1. gallium dangling bond back-bonded to three arsenic atoms near the interface of Al₂O₃ with the (110) surface of In₀.₅Ga₀.₅As, 1.2 Å into the In0.5Ga0.5As from interface 1, the upper (110) face of In0.5Ga0.5As against Al2O3, total charge +1, reaction: Ga-H → bare Ga + H in a nearby bond: r²SCAN + harmonic transition-state theory (remark: one path at one site in one model; the bonds that change differ from those named; only H's modes are counted; no tunnelling; not checked against measurements) hydrogen/deuterium rate ratio of the back reaction at 125 °C 2.0, hydrogen/deuterium rate ratio of the back reaction at 400 °C 1.7
2. a Si dangling bond (backed by two Si and one O) near the interface of SiO2 on Si(001) (model 3), 0.7 Å into the Si from interface 2, total charge 0, reaction: Si-H + HF → Si-F + H2: r²SCAN + harmonic transition-state theory (remark: one path at one site in one model; an end point may not be fully relaxed; the path dips below its end; the products have a lower arrangement; only H's modes are counted; no tunnelling; not checked against measurements) hydrogen/deuterium rate ratio of the back reaction at 125 °C 2.2, hydrogen/deuterium rate ratio of the back reaction at 400 °C 2.1
3. an O vacancy near the interface of amorphous La2O3 on amorphous SiO2, 1.2 Å into the amorphous SiO2 from interface 1, total charge 0, reaction: Si-Si + H2O → Si-OH + H-Si: r²SCAN + harmonic transition-state theory (remark: one path at one site in one model; a route with other bond changes is lower; only H's modes are counted; no tunnelling; not checked against measurements) hydrogen/deuterium rate ratio of the back reaction at 125 °C 2.2, hydrogen/deuterium rate ratio of the back reaction at 400 °C 1.7
4. dangling bond on a Ge atom back-bonded to two Ge and one Si, near the interface between SiO₂ and unstrained Si₀.₂₅Ge₀.₇₅(001), 0.5 Å into the Si0.25Ge0.75 from interface 2, total charge 0, reaction: Ge• + H2O → Ge-OH + H: r²SCAN + harmonic transition-state theory (remark: one path at one site in one model; the bonds that change differ from those named; the released atom ends up bonded, not free; may include a change elsewhere in the stack; only H's modes are counted; no tunnelling; not checked against measurements) hydrogen/deuterium rate ratio of the back reaction at 125 °C 2.3